DFT results

1T-platinum diselenide [No. 164], substitutional Bi impurity at the Se site, 1/18 substitution by PBE+D3(BJ) → unit cell dimension a 3.790 angstrom, c 4.918 angstrom, ⟨d⟩ from the doped site to its 3 NNs 2.716 angstrom, volume change per atom 2.970 %